DFT results

Crystal	Case	Theory	Remark	C 1s XPS peak position on a binding-energy scale zeroed at the adsorbate-free surface's vacuum level and calibrated with one measured line [eV]
(101)-oriented α-cristobalite SiO<sub>2</sub> with a single-silanol surface concentration of 4.9 × 10¹⁴ cm⁻²	C atom (in C16H41HfN4; bonded to 3 H and C; 2.5 Å above the adsorbate-free surface's top heavy atom) of reacted Hf(NEt2)4 (turned into C16H41HfN4 (with H from the slab, on O)), surface coverage 0.61 nm⁻²	HSE06 ΔSCF on r²SCAN+rVV10 geometries	its lab check passed, but had no case like this; other products may be lower	290.64